Experiment gives Lu2Ti2O7 (Fd-3m) at ambient pressure a = 10.011 Å and a density of 7290 kg/m³. r2SCAN gives pyrochlore Lu2Ti2O7 in Fd-3m (at 3 GPa) a lattice constant a of 9.953 Å, a density of 7.513 g/cm³, a mean distance to the nearest neighbour of 2.000 Å, a shortest distance from O to its first shell of neighbours of 1.942 Å, a longest distance from O to its first shell of neighbours of 2.155 Å and a change in volume of -1.374 %.

HSE06 predicts that ZrMo₃C₂N₂ in Pmmm (remark: doubtful: it includes the strain energy of another functional's geometry) has an energy of formation of -0.30 eV/atom.

AM05 predicts that Co₂PdSn₄ in R-3m ((0001) plane strained biaxially by +2.25%, remaining dimensions unchanged) has a density of states within about 0.2 eV of the Fermi level of 0.680 states/eV per atom.

PET-OMat-S (machine-learned potential) gives MnGa in P2₁3 (remark: without LO-TO splitting) a top optical phonon of 263 cm-1.

DD-RSH-CAM predicts that Cs₂TeN₂ in R-3m has a theoretical smallest direct gap of 3.329 eV.

LDA gives YPdAs in F-43m a mean electron mass of 0.09 m_e.

r2SCAN+D4 predicts that SrCaNCl in R-3m (remark: without LO-TO splitting) has a top optical phonon of 491 cm-1.

PET-OMat-S (machine-learned potential) predicts that CuScBiCrO₆ in Cm has a highest zone-centre vibration of the computed cell of 613.8 cm⁻¹.

PBEsol predicts that ScNiCuZn in F-43m has a Poisson's ratio (Hill average) of 0.357, a longitudinal speed of sound in a polycrystal of 5.047 km/s, a transverse speed of sound in a polycrystal of 2.383 km/s and an elastic Debye temperature of 334.0 K.

r2SCAN predicts that L12 Pd₃Sn in Pm-3m ((110) plane strained biaxially by +2%) (remark: without LO-TO splitting) has a top optical phonon of 199 cm-1.

PBEsol predicts that FeRh₃Al₂ in P4/mmm (ε_[100] = +1.5%, uniaxial) has a net moment of 0.68 μB/atom.

r2SCAN+SOC predicts that Mo4W5 in P-3m1 (on the lattice of Ta4W5) has a theoretical band gap of 0.00 eV.